compound; symmetry; functional; result
rhombohedral CsAgRu2O8; R-3; r²SCAN; "nearest neighbours (Ru–O) 1.73 Å; nearest neighbours (Ag–O) 2.30 Å; nearest neighbours (Cs–O) 3.19 Å"
cubic CaPt4Sn; F-43m; r²SCAN; states at Fermi level with spin-orbit coupling 0.58 per eV per atom
triclinic C11H15N3OS; P-1; r²SCAN+rVV10; theoretical least direct gap 2.97 eV
tetragonal Er5Au2Sb; I4/mcm; r²SCAN; "unscreened plasma energy of free electrons 2.28 eV; least unscreened plasma energy over polarisations 2.06 eV; lowest plasmon 13.88 eV; plasmonic quality −ε1/ε2 at 633 nm 0.25; sunlight absorbed by an opaque piece 46 %; daylight through a 10 nm film 37 %"